Computed values

## gas-phase ion-pair formation e⁻ + As2 → As⁺ + As⁻ + e⁻, parent molecule: diarsenic
CCSD(T)//ωB97X-D3(BJ) results
remark: not checked against measurements; an atom's spin-orbit lowering may be too small
thermochemical threshold at 0 K: 12.75 eV